a-InGaZnO4 (low density, 5.53 g/cc), O atom (bonded to 1 In and 2 Ga; 2.90 Å from the defect) at an O vacancy with one H 2.7 Å away (charge -1; as H on metal; the missing O was bonded to 2 In and 1 Zn; the metals nearest to the vacant site are Zn at 1.7 Å, In at 1.7 Å, In at 2.3 Å, Zn at 3.2 Å and In at 3.3 Å) by DFT (r2SCAN) (remark: such values missed their lab check; a learned potential made the glass; metals trap two of the electrons, and in HSE06 such forms are almost never as stable as charge +1) -> quadrupole coupling C_Q of ¹⁷O 4.06 MHz, field-gradient asymmetry η 0.32
amorphous mixed oxide of indium, gallium and zinc in the atomic proportions 2:1:3, O atom (bonded to 1 Ga and 3 Zn at 1.85 to 2.06 Å), melt-quench model no. 3, without defects by HSE06 on r²SCAN geometries (remark: such values missed their lab check; a learned potential made the glass) -> quadrupole coupling C_Q of ¹⁷O -2.99 MHz